Cu4Ni3Mo (P-4m2, no. 115)
functional: r2SCAN+rVV10
magnetic moment: 0.2 μB per atom

NaFeF3 (sodium iron trifluoride) (Cmcm, no. 63)
functional: WC
magnetic moment: 0.8 μB per atom